HgMg4SeTe4 [Cm] / DFT (r2SCAN) / calculated band gap 1.10 eV